{"formula": "TiMoRu3Co3 intermetallic", "sg": "P4mm", "xc": "PET-OMat-S (machine-learned potential)", "volume [Å³/atom]": 12.9}